Calculated properties

DFT (PBEsol) predicts that 4H-ZnS in P63mc (+3.6% biaxial strain in the (0001) plane, other dimensions held) has a mean distance to the nearest neighbour of 2.357 Å, a shortest distance from S to its first shell of neighbours of 2.355 Å and a longest distance from S to its first shell of neighbours of 2.385 Å.
DFT (PBEsol) gives ordered Hf₀.₅Ti₀.₅B₂ in P6/mmm an energy of formation of -1.10 eV/atom.
HSE06 hybrid DFT predicts that AlWNb in Imma has a calculated band gap of 0.00 eV.
LAK gives Co2HfGa in P4/mmm (-1.5% biaxial strain in the (001) plane) a density of states within about 0.2 eV of the Fermi level of 0.469 states/eV per atom and a mean Fermi velocity of 3.865 10⁵ m/s.
r2SCAN meta-GGA predicts that Al3P2As in P3m1 (-0.75% uniaxial strain along [1-100]) has a mean transverse strain of 0.186 %.
HSE06 hybrid DFT predicts that EuCa3Zn2 in P4mm (remark: without LO-TO splitting) has a top optical phonon of 161 cm-1.
rev-vdW-DF2 gives ZnAg₂Sr₃ in P2/m a calculated band gap of 0.00 eV.
HSE06 hybrid DFT gives Zr3Cu4Ge2 in P-62m a density of states within about 0.2 eV of the Fermi level of 0.291 states/eV per atom.